Q: What does PET-OMAD-S (machine-learned potential) give for GaSc4N5 (R-3m)?
A: The formation energy per atom is -1.71 eV per atom.

Task: estimate the PBE+U result for trigonal MgMn4O5 (P3m1).
Answer: formation energy per atom -2.15 eV per atom

Q: What does DFT-PBEsol give for tetragonal RbScH4 (I-4m2)?
A: The formation energy per atom is -0.16 eV per atom.

Q: What does optB88-vdW give for TaNbSi2 (Immm) (remark: doubtful: it includes the strain energy of another functional's geometry)?
A: The formation energy per atom is -0.18 eV per atom.

Q: What does DFT-PBE give for cubic Ni3Ag (Fm-3m)?
A: The formation energy per atom is 0.28 eV per atom.

Task: estimate the LAK result for monoclinic Ti2ZrN3 (P2/m) (remark: doubtful: it includes the strain energy of another functional's geometry).
Answer: formation energy per atom -1.76 eV per atom

Task: estimate the DFT-PBEsol result for tetragonal LiTiO2 (P4/mmm).
Answer: formation energy per atom -2.74 eV per atom

Q: What does PET-OMat-S (machine-learned potential) give for monoclinic HfTi5C3N3 (Pm)?
A: The formation energy per atom is -1.36 eV per atom.

Q: What does PBEsol+D3(BJ) give for cubic LiAg2Pb (Fm-3m) (remark: doubtful: it includes the strain energy of another functional's geometry)?
A: The formation energy per atom is -0.07 eV per atom.

Q: What does MACE-MPA-0 (machine-learned potential) give for cubic V6FeGe (Pm-3)?
A: The formation energy per atom is -0.24 eV per atom.

Q: What does DFT-r2SCAN give for WVO4 (P-6m2) (remark: doubtful: it includes the strain energy of another functional's geometry)?
A: The formation energy per atom is -2.16 eV per atom.

Q: What does WC give for rhombohedral ScGa2AlO6 (R3) (remark: doubtful: it includes the strain energy of another functional's geometry)?
A: The formation energy per atom is -2.60 eV per atom.

Task: estimate the PET-OMat-S (machine-learned potential) result for tetragonal InGaAl2Sb4 (P-4m2).
Answer: formation energy per atom -0.13 eV per atom

Task: estimate the PET-OMat-S (machine-learned potential) result for hexagonal TiRuP (P-62m).
Answer: formation energy per atom -1.02 eV per atom

Q: What does PBE+D4 give for Al3PAs2 (C222) (remark: doubtful: it includes the strain energy of another functional's geometry)?
A: The formation energy per atom is -0.48 eV per atom.

Task: estimate the DFT-PBE result for rhombohedral GaAlO3 (R32).
Answer: formation energy per atom -2.37 eV per atom